Calculated properties

Calculations on an ordered monolayer of the carboxylic acid C13H10O2 (R-COOH → RCOO* + ½ H2, R = biphenyl-4-yl) on clean Cu(111) (3.64 molecules per nm², 1 per cell) with r2SCAN+rVV10 on rev-vdW-DF2 geometries (remark: this kind of calculation missed its lab check; such changes were mostly too negative) yield a work function shift relative to the uncoated surface of -1.28 eV.
With r2SCAN+rVV10 on rev-vdW-DF2 geometries, we obtain for an ordered monolayer of the sulfonic acid C6H6O3S (R-SO3H → RSO3* + H*, R = phenyl, H* on a surface anion) on bare monoclinic HfO₂(1̄11) substrate (2.29 molecules per nm², 1 per cell) (remark: this kind of calculation missed its lab check; such changes were mostly too negative) a work function shift ΔΦ on coating (vacuum-level step, excluding band bending) of -0.42 eV.
With rev-vdW-DF2, we obtain for an ordered monolayer of the alcohol C12H26O (R-OH → RO* + ½ H2, R = dodecyl) on clean Mo(110) (4.09 molecules per nm², 2 per cell) (remark: this kind of calculation missed its lab check; such changes were mostly too negative) a work function shift relative to the uncoated surface of -1.98 eV.
Calculations on an ordered monolayer of the aminosilane C6H17NSi (O-H* + R-SiMe2(NMe2) → O-SiMe2R* + HNMe2, R = ethyl) on hydroxylated α-Al2O3(0001), with 15.3 bridging OH per nm² (2.56 molecules per nm², 2 per cell) with r2SCAN+rVV10 on rev-vdW-DF2 geometries (remark: this kind of calculation missed its lab check; such changes were mostly too negative) yield a work function shift ΔΦ on coating (vacuum-level step, excluding band bending) of 0.38 eV.